DFT results

Task: estimate the DFT-HSE06 result for YTeCl [Pmmn].
Answer: theoretical Eg 1.88 eV

Q: What does DFT-r2SCAN give for Na2HPO4·H2O [P-1]?
A: The effective electron mass at 18° to the ab-plane normal is 0.50 mₑ, the effective mass of electrons at an angle of 21° to the crystallographic b axis is 0.51 mₑ and the effective mass of electrons at an angle of 26° to the crystallographic a axis is 0.52 mₑ.

Q: What does DFT-HSE06 give for C10H5ClF2N2OS [P-1]?
A: The theoretical smallest direct gap is 3.65 eV and the theoretical SOC-corrected band gap is 3.65 eV.

Task: estimate the DFT-r2SCAN result for MgHfPd4Zn2 [P4/mmm].
Answer: mean Bader basin volume V_Bader of Mg 5.3 Å³, mean Bader basin volume V_Bader of Hf 12.6 Å³, mean Bader basin volume V_Bader of Pd 19.9 Å³ and mean Bader basin volume V_Bader of Zn 12.9 Å³

Task: estimate the DFT-r2SCAN result for Rb4PbMg3F12 [Im-3m].
Answer: cell volume per atom 15.3 A^3/atom

Q: What does r²SCAN+rVV10 give for Cm6IrCl11 [C2/m]?
A: The average Bader charge of Cm is 1.74 e, the average Bader charge of Ir is -2.30 e and the average Bader charge of Cl is -0.74 e.

Q: What does r²SCAN+rVV10 give for Rb2SBr6 [Fm-3m]?
A: The cell volume per atom is 30.6 A^3/atom.

Q: What does DFT-r2SCAN give for Er5Pt4 [Pnma]?
A: The density of states at the Fermi level with spin-orbit coupling is 0.65 per eV per atom.

Q: What does DFT-HSE06 give for NaLiNiH4 [I4mm]?
A: The theoretical Eg is 1.34 eV.

Q: What does DFT-r2SCAN give for EuCu2Ge2 [I4/mmm]?
A: The nearest-neighbour Cu–Ge distance is 2.45 Å and the nearest-neighbour Eu–Ge distance is 3.21 Å.

Task: estimate the r²SCAN+U result for Mn3F10 [P-1].
Answer: maximum spin moment within an atomic sphere 3.30 μB

Task: estimate the r²SCAN + spin-orbit coupling result for Fr2Pb2O3 [I213].
Answer: valence-band spin splitting Δv 0.00 meV, CB spin splitting 2 meV and spin-splitting strength α in the conduction band 0.14 eV Å